{"compound": "(101) surface of rutile (P42/mnm) GeO2", "system": "with water at a chemical potential of -1.0 eV from a free molecule's energy at 0 K, lowest termination found", "method": "r2SCAN+rVV10", "remark": "not checked against measurements", "water surface coverage [H2O per nm²]": 10.8}